| crystal | theory | remark | log10 of the desorption rate constant in s⁻¹ (200 °C) | log10 of the desorption rate constant in s⁻¹ (300 °C) | log10 of the desorption rate constant in s⁻¹ (400 °C) |
|---|---|---|---|---|---|
| Al(C2H5)2F/Al3Ta(110) (Al-terminated) | detailed balance with unit sticking on r²SCAN+rVV10//rev-vdW-DF2 | the same calculation in rev-vdW-DF2 missed its lab check on binding energies | -2.1 | 1.5 | 4.0 |
| cyclo[CH(CH2CH3)CH2CH2CH2CH2] adsorbed on Ir(111) | detailed balance with unit sticking on rev-vdW-DF2 | this method missed its lab check on binding energies | 7.6 | 9.3 | 10.4 |